Calculated properties

According to r²SCAN, BaHfS3 (barium hafnium sulfide) (space group P4/mbm) has an average partial charge on barium by Bader partitioning of 1.56 e, an average partial charge on hafnium by Bader partitioning of 2.27 e and an average partial charge on sulfur by Bader partitioning of -1.27 e.
At the r2SCAN+U level, Fe5 O12 Ti3 (space group P1) shows an average partial charge on iron by Bader partitioning of 1.66 e, an average partial charge on titanium by Bader partitioning of 2.36 e and an average partial charge on oxygen by Bader partitioning of -1.28 e.